Q: What does DFT-PBE give for the (100) facet of monoclinic AlNbO4 (slab thickness = 5.8 Å)?
A: The electron affinity is 3.97 eV.

Task: estimate the DFT (LDA) result for the (110) surface of zinc-blende CdS (F-43m) (10.5 Å film).
Answer: ionisation energy 6.17 eV
Experiment gives CdS (phase not stated) an ionisation energy of 6.7 eV (single crystal, (110) face, 1x1 surface).

Q: What does HSE06@PBE give for a sheet of InTe (R3m) (2 layers)?
A: The electron affinity is 3.77 eV.

Task: estimate the DFT-PBE result for the (110) facet of FeCu3 (P4/mmm) (slab thickness = 7.2 Å).
Answer: average DOS within approximately ±0.2 eV of the Fermi level 0.620 states/eV per atom, electron spin polarization in an energy window around EF -55.48 % and largest local spin magnetic moment μ_spin 2.870 μ_B

Q: What does PET-MAD-S 1.6 (machine-learned potential) give for chalcopyrite CdSnP2 (I-42d)?
A: The isotropic shear modulus μ (Hill approximation) is 26.07 GPa, the Young's modulus (Voigt–Reuss–Hill average) is 68.48 GPa, the stiffness matrix element C11 is 82.87 GPa, the stiffness matrix element C12 is 50.87 GPa, the stiffness matrix element C13 is 50.90 GPa and the stiffness matrix element C33 is 80.37 GPa.

Q: What does DFT-PBEsol give for the neutral V(N) defect (site 1 of 4) in SnGeSiN4 (Cc) (cell size N_atoms = 28)?
A: The mean outward NN displacement Δr around the defect is -0.072 angstrom and the maximum change in position of a host atom is 0.410 angstrom.

Task: estimate the SevenNet-l3i5 (machine-learned potential) result for Fe5Co4Ni (P4/mmm) (remark: doubtful: it relaxed to a cell whose proportions differ from the given one's by over 8%).
Answer: stiffness matrix element C44 130.4 GPa

Q: What does vdW-DF2 give for TiS2 (P-3m1)?
A: The Fermi velocity averaged over the Fermi surface is 3.102 10⁵ m/s.

Q: What does PBEsol+D3(BJ) give for Al4GeO8 (C2/m)?
A: The theoretical largest energy gap near the Fermi level is 3.985 eV and the theoretical energy gap between occupied and unoccupied states is 3.985 eV.

Q: What does DFT-PBE give for ordered Ga0.5Al0.5P (R3m)?
A: The unit-cell parameter a is 3.894 angstrom, the unit-cell edge length c is 19.07 angstrom, the mass density is 3.157 g/cm³, the average nearest-neighbor distance is 2.382 angstrom and the minimum distance between any two atoms is 2.381 angstrom.

Task: estimate the DFT (r2SCAN) result for Cs2PtCl3F3 (Fmm2).
Answer: mass density 4.393 g/cm³, average nearest-neighbor distance 2.398 angstrom, b lattice parameter 10.36 angstrom, unit-cell edge length c 9.881 angstrom, average F nearest-neighbor distance 1.967 angstrom and average Cl nearest-neighbor distance 2.310 angstrom

Q: What does PBE+D3(BJ) give for the neutral Ga(Se) defect (site 1 of 3) in ordered In0.75Ga0.25Se0.75S0.25 (P3m1) (32-atom supercell, referenced to the pure elements)?
A: The defect formation energy is 2.73 eV.

Q: What does LDA (VWN) give for the Pb(Li) defect in double perovskite Na2LiAlH6 (1/4 substitution)?
A: The theoretical largest energy gap near the Fermi level is 1.273 eV and the theoretical energy gap between occupied and unoccupied states is 0.000 eV.

Q: What does PBE+D3(BJ) give for an ultrathin sheet of aurivilliusite (Hg2OI) (2 layers thick) (remark: doubtful: the cells may differ in a second way, such as a distortion that only some of them made, so their differences needn't come from the stated change)?
A: The average nearest-neighbor distance is 2.286 angstrom, the vertical height h between the lowest and highest atoms is 4.377 angstrom and the mean layer spacing is 3.152 angstrom.

Task: estimate the DFT (LDA) result for the (001) facet of PdBiSb (P-1) (slab thickness = 12.6 Å).
Answer: theoretical band-gap energy 0.00 eV

Q: What does DFT-PBEsol give for the Si(Ge) defect (site 2 of 2) in alpha-Ge3N4 (1/12 substitution)?
A: The unit-cell parameter a is 8.200 angstrom, the unit-cell edge length c is 5.921 angstrom, the mean distance between the dopant and its 4 nearest neighbours is 1.755 angstrom and the relative variation of the volume per atom is -1.356 %.